Calculated properties

formula, case, method, remark, result
amorphous SiO2 film surface with an areal OH density of 4.1/nm², "reaction O-H* + MoCl5 → O-MoCl4* + HCl at a full inhibitor layer of methanesulfonic acid (bound by MeSO3H + OH* → CH3SO3* + H2O; 3.4 per nm²), less one molecule per cell,, 1.45 nm² surface unit cell", rev-vdW-DF2//r2SCAN+rVV10, not checked against measurements; one patch of a glass that a learned potential made; the separated products may be too high; the slab has a lower form, reaction energy from the separated reactants to the separated products 0.43 eV
amorphous phase of In-Ga-Zn-O with 2:2:1 cation stoichiometry, "Zn atom (neighbours O at 1.97, 2.00, 2.02 and 2.04 Å; nearest metal Ga at 3.03 Å), sample 5, generated by quenching, no defect introduced", r2SCAN ΔSCF, not checked against measurements; a learned potential made the glass, core-electron binding energy shift ΔCEBE of Zn 2p from the Zn mean in the defect-free film 0.13 eV
SiO2 on the polar faces of 4H-SiC (model 4), C atom (bonded to 1 H at 1.09 Å and 3 C at 1.64 Å; 0.9 Å into the 4H-SiC from the interface at the Si face (0001) of 4H-SiC) in a stack, HSE06 ΔSCF, atoms' shifts narrowly missed their lab check; one small model of the interface, C 1s chemical shift from the average binding energy in the bulk-like region of the 4H-SiC 2.77 eV
hydrogen-covered silicon (001) 2×1 surface, "reaction H* + H* → H2(g) (recombinative desorption) at neighbouring atoms of two dimers in one row (Si-H and Si-H), surface cell area 2.36 nm²", transition-state theory on HSE06-D3(BJ)//r2SCAN+rVV10, r2SCAN+rVV10 missed its lab check on barriers, log10(k/s⁻¹) at 400 °C -2.9; log10(k/s⁻¹) at 600 °C 1.0; log10(k/s⁻¹) at 800 °C 3.5; log10(k/s⁻¹) at 1000 °C 5.1
gas-phase bond cleavage in MoF3Cl⁻ yielding MoF3 + Cl⁻, -, ωB97M-V//ωB97X-D3(BJ), not checked against measurements, energy of dissociation at 0 K 2.19 eV
pair of neutral I and Hf atoms in vacuum, lowest-energy spin-unrestricted solution found, scalar-relativistic r2SCAN, -, expectation value of the total spin-squared operator S² at r = 1.5 Å 3.76; expectation value of the total spin-squared operator S² at r = 1.6 Å 3.76; expectation value of the total spin-squared operator S² at r = 1.8 Å 0.76; expectation value of the total spin-squared operator S² at r = 2 Å 0.80; expectation value of the total spin-squared operator S² at r = 2.2 Å 0.86; expectation value of the total spin-squared operator S² at r = 2.4 Å 0.94
amorphous phase of In-Ga-Zn-O with 10:1:1 cation stoichiometry, "O atom (bonded to 3 In and 1 Ga; 2.83 Å from the defect) (the lower in coupling of 2 such) at an O vacancy holding one H (charge +1; as H on metal; the missing O was bonded to 4 In; nearest metals In at 2.0 Å, In at 2.3 Å, In at 2.6 Å, In at 2.7 Å and Ga at 3.4 Å)", LAK on r2SCAN geometries, such values missed their lab check; a learned potential made the glass, ¹⁷O NMR quadrupolar coupling parameter C_Q -2.84 MHz
"native oxide of molybdenum, modeled as amorphous MoO3 with 4.1 OH per nm²", "reaction Ru(dmpd)2 → C14H21Ru* + H* (by C-H scission; Ru(dmpd)2 = bis(2,4-dimethylpentadienyl)ruthenium), 1.46 nm² surface unit cell", r2SCAN+rVV10, "this method missed its lab check on barriers; a structure isn't fully relaxed; from a constrained structure, not a true saddle; includes a surface proton's move; its electronic state is in doubt; one patch of a glass that a learned potential made", activation energy Ea referenced to the adsorbed state 1.89 eV